Calculations on CsKH2S2 [No. 6] (biaxially strained by -2% in the (100) plane) with HSE06 hybrid DFT yield a theoretical min. direct gap of 4.103 eV.